Simulation summary

compound, system, functional, lattice thermal conductivity within one 100 nm grain (a) [W/(m K)], lattice thermal conductivity within one 100 nm grain (b) [W/(m K)], lattice thermal conductivity within one 100 nm grain (c) [W/(m K)]
rhombohedral Li3Fe2(PO4)3, temperature: 600 K, r2SCAN+U, 1.8, 1.8, 1.7